| Formula | Symmetry | Functional | Density-of-states mass of conduction electrons [m0] | Conduction band effective density of states N_c at 300 K [cm^-3] | Energy distance from the lowest conduction band to the next [eV] | Hole effective mass m_h* [m0] | DOS effective mass m*_DOS (holes) [m0] | 300 K effective density of valence-band states N_V [cm^-3] |
|---|---|---|---|---|---|---|---|---|
| AsBrCaO₂ | P2₁/m, monoclinic | r2SCAN | 4.4 | 2.3e+20 | 0.62 | 1.3 | 1.9 | 6.7e+19 |